Computed values

Formula & Case & Functional & Remark & Lattice thermal conductivity suppression (1 − κ_L/κ_L,0) at 300 K [%] & Thermal resistivity increment ΔW (300 K) [m K/kW] \\
\hline
3C-silicon carbide & Rh on the C site, 1E20 defects/cc, defect charge +1, free-carrier scattering off & r2SCAN + T-matrix and Boltzmann transport & this method missed its lab check on dopants that give free carriers; the defect's scattering is probably a little low; may not be converged in the phonon mesh & 59 & 2.9 \\